When the reaction InCl(g) → InCl* (adsorption of a growth species) on clean InP(110) (1.47 nm² cell) is calculated with RPBE//r²SCAN+rVV10 (remark: not checked against measurements), the adsorption energy, negative values indicate binding is -0.62 eV. We ran r²SCAN molecular dynamics on the recoil ejection of H from the surface of H-terminated Si(110) (one H per surface Si) after addition of 2.4 HF per nm² (kick along the outward normal to the H atom, which has 1 H-Si bond to the surface and lies 0.70 Å below the highest atom, 1.25 nm² cell at 0 K, one trajectory after a recoil of 3.897 eV) and found that its surface-normal KE of H (t = 2.07 fs) is 2.84 eV, its surface-normal KE of H (t = 4.71 fs) is 1.38 eV, its surface-normal KE of H (t = 8.57 fs) is 0.61 eV and its surface-normal KE of H (t = 13.94 fs) is 0.30 eV.